{"compound": "LaGaZrO5", "space_group": "C2/c", "method": "r2SCAN", "quadrupole coupling size (Ga) [MHz]": 13.9, "highest NQR line (Ga) [MHz]": 7.11, "field gradient Vzz (Zr) [×10²¹ V/m²]": -9.94, "field gradient's asymmetry (Zr)": 0.71, "quadrupole coupling size (Zr) [MHz]": 42.3, "highest NQR line (Zr) [MHz]": 11.7}
{"compound": "Cu3Au3Ga", "space_group": "P63/m", "method": "r2SCAN", "quadrupole coupling size (Ga) [MHz]": 4.15, "highest NQR line (Ga) [MHz]": 2.07}
{"compound": "SrCr2F6", "space_group": "C2/m", "method": "r²SCAN+U", "quadrupole coupling size (Cr) [MHz]": 17.8, "highest NQR line (Cr) [MHz]": 8.93}
{"compound": "CaLa2ZrO6", "space_group": "R-3", "method": "r2SCAN", "quadrupole coupling size (La) [MHz]": 109, "highest NQR line (La) [MHz]": 23.4, "field gradient Vzz (Zr) [×10²¹ V/m²]": -1.88, "field gradient's asymmetry (Zr)": 0.00, "quadrupole coupling size (Zr) [MHz]": 8.01, "highest NQR line (Zr) [MHz]": 2.40}